Calculated properties

Formula  Symmetry  Method  Relative energy vs. the P31c polymorph [meV per atom]
willemite-II silicon nitride  I-43d  DFT (PBEsol)  83.82